crystal  space group  case  theory  theoretical width of the largest electronic gap close to EF [eV]  theoretical energy of the lowest unoccupied state relative to the highest occupied state [eV]
Cd5CuZnSTe6  P1  close pair  HSE06  1.296  0.000